Relaxed structures from a DFT study of the recoil ejection of HfBr2 from the surface of amorphous HfO2 with 6.7 OH per nm², then modified (OH replaced by Br: 6.7 per nm²)

They can include metastable forms, forms that only their symmetry keeps from distorting, and reference structures, such as a clean host or a free molecule. Many lattices were held, and may come from another functional. Learned potentials proposed many of the starting structures, and made any amorphous part.

A slab (8 Br, 6 H, 28 Hf and 55 O atoms), relaxed in r2SCAN with the first 49 atoms held:
97
Lattice="11.0452 0 0 -0.3012 10.8186 0 0 0 27.9" pbc="T T F"
H 3.936 6.808 2
O 4.147 7.473 2.655
H 0.503 1.544 3.021
H 2.618 3.776 3.006
O 1.034 0.885 3.479
O 1.971 3.436 3.627
H 6.892 8.544 3.691
O 1.544 9.102 3.87
O 9.528 8.735 4.066
Hf 3.057 7.979 4.209
H 4.377 10.627 4.22
O 2.018 6.307 4.3
O 4.565 9.685 4.312
O 6.901 8.257 4.61
Hf -0.088 9.996 4.559
O 10.165 4.413 4.75
Hf 2.333 1.742 4.914
O 4.261 1.958 4.916
Hf 1.026 4.792 4.981
H 6.879 6.044 4.958
O 9.872 0.572 5.287
O 6.962 5.309 5.578
O 7.571 2.533 5.751
Hf 8.725 8.243 5.782
O 1.72 0.124 5.932
Hf 5.617 9.168 6.042
O 1.548 3.061 6.13
Hf 8.717 4.309 6.109
O 3.958 7.954 6.117
Hf 5.618 2.347 6.356
O 9.403 6.454 6.39
O 10.53 9.066 6.431
O 5.564 0.263 6.567
Hf 8.797 1.012 6.78
O 7.66 9.826 6.836
O 0.983 5.385 6.872
O 5.046 4.194 6.951
O 6.887 7.56 6.973
O 9.74 2.813 7.216
Hf 6.206 5.764 7.69
O 1.466 8.172 7.661
Hf 0.733 10.249 7.7
Hf -0.152 6.857 7.828
Hf 0.517 3.438 7.92
O 7.726 4.499 7.956
O 4.279 2.079 8.061
O 6.846 1.814 8.203
Hf 3.387 7.977 8.179
O 5.192 9.052 8.168
O 9.931 0.186 8.248
O 0.974 1.464 8.311
O 4.167 6.146 8.344
O 2.788 10.221 8.51
Hf 5.212 0.324 8.603
O 10.362 5.111 8.719
Hf 4.039 3.935 8.79
O 9.374 8.112 8.782
Hf 7.341 8.675 8.766
O 2.093 4.003 9.185
O 6.758 6.856 9.437
Hf 7.412 3.217 9.602
O 5.785 4.319 9.573
O 6.671 10.437 9.588
O 0.395 9.885 9.703
Hf 10.707 1.068 9.939
O -0.029 3.126 10.043
O 0.418 7.023 10.015
O 2.939 8.216 10.205
O 8.783 1.777 10.257
O 4.43 0.222 10.482
Hf 2.247 10.175 10.61
O 3.781 2.857 10.735
O 8.294 4.766 10.749
Hf 10.348 5.092 10.723
Hf 10.064 8.599 10.685
O 7.908 8.626 10.881
O 1.507 1.17 10.992
Hf 1.817 3.178 11.129
Hf 7.86 0.272 11.192
O 6.445 1.94 11.152
Hf 7.541 6.593 11.313
O 9.513 10.519 11.271
Hf 1.938 7.003 11.448
O 1.234 5.124 11.525
O 9.531 6.81 11.589
Br 4.322 5.958 11.744
Hf 4.656 1.516 11.927
O 1.034 8.828 11.973
O 2.93 10.628 12.583
Br 10.421 3.322 12.912
Br 6.183 10.737 13.432
Br 3.073 2.826 13.662
Br 7.031 6.637 13.77
Hf 1.784 9.684 13.827
Br 2.006 7.071 14.192
Br 10.68 10.716 14.465
Br 3.132 10.047 15.896
